one Re atom on a perfect, vacancy-free 1H-WSe2 ML sheet (freestanding) (where it lands, in a periodic sheet of 81 atoms) was studied in HSE06+rVV10 on r²SCAN+rVV10 geometries, where its highest occupied molecular orbital (HOMO) energy with respect to the vacuum on the atom's side of the sheet equals -4.84 eV and its lowest unoccupied molecular orbital (LUMO) energy with respect to the vacuum on the atom's side of the sheet equals -3.73 eV. Within r²SCAN + transition-state theory with r²SCAN vibrations, Al_ads on the Al/Au-terminated (10-1) surface of AuAl (P21/m) (ideal cut, lowest-energy termination, cell with β = 92°) (remark: this method missed its lab check on pure metals' adatoms; may depend on the cell's size; this ideal face wouldn't be stable in equilibrium) is found to have a log10 of the surface-defect hopping diffusivity in cm²/s at 300 °C, parallel to [010] of -3.7. the gas-phase reaction SiH3OCH(CH2N(CH3)2)(CH3) → Hdmap + SiH2 (Hdmap: 1-dimethylamino-2-propanol) was studied in transition-state theory on CCSD(T)//PBE0-D3(BJ) with Lindemann falloff (remark: the same calculation in ωB97M-V missed its lab check on main-group rates; the saddle lies below the separated products), where its common logarithm of the gas-phase rate coefficient in s⁻¹ at 300 °C, N2 pressure 100 Pa equals -11.5. Within DD-PBE0, an O vacancy in amorphous In-Ga oxide (In:Ga = 1:2) (180-atom sample no. 8, Fermi level at the conduction band minimum, against ½O2) (remark: a learned potential made the glass; not checked against measurements) is found to have a min. E_f over sites (charge state 0) of 2.39 eV. N on O's site in amorphous In-Ga-Zn oxide (In:Ga:Zn = 5:1:3) (at an O site originally bonded to Ga at 1.92 Å, Zn at 2.14 Å, In at 2.26 Å, In at 2.28 Å) was studied in HISS (remark: a learned potential made the glass; not checked against measurements, and a related check on crystals missed; a single hole may be bound too weakly; one site in one model), where its charge-state transition level (+1/0) under the CBM equals 0.20 eV, its charge-state transition level (0/−1) under the CBM equals 1.54 eV, its charge-state transition level (+1/0) referenced to the VBM equals 2.85 eV and its charge-state transition level (0/−1) referenced to the VBM equals 1.51 eV. Pentakis(dimethylamido)tantalum adsorbed on a full inhibitor layer of acetic acid (bound by AcOH → C2H3O2* + ½ H2; 7.6 per nm²) on bare Ru(0001) (1.57 nm² cell, gas at 10 Pa) was studied in transition-state theory on rev-vdW-DF2//r²SCAN+rVV10 (remark: not checked against measurements; with estimated vibrations), where its log10 of the equilibrium site occupancy (fraction of sites) by the intact molecule at 250 °C, neglecting reactions equals -11.5. an orthorhombic (Pca2_1) Hf0.5Zr0.5O2(111) ferroelectric capacitor with Ru(0001) electrodes at zero bias (6 cation planes thick, ordered alloy, hcp Ru strained to fit the film, abrupt single-domain model, polarization counted from cubic fluorite, with 1 O removed for each outermost cation at its top interface, at the top electrode) was studied in TASK on r²SCAN+rVV10 geometries (remark: the same calculation in r2SCAN+rVV10 missed its lab check; includes any change in the interface's bonding), where its ferroelectric modulation of the electron barrier height (polarisation away from minus towards the electrode) equals 0.19 eV. Within ωB97M-V//ωB97X-D3(BJ), gaseous Ta(OH)4 (name: tetrahydroxotantalum) (remark: not checked against measurements) is found to have an IP_vert of 6.92 eV, an adiabatic ionization energy of 5.19 eV, an electron affinity E(optimized neutral) − E(optimized anion) of 0.76 eV and a vertical detachment energy of the anion of 1.40 eV.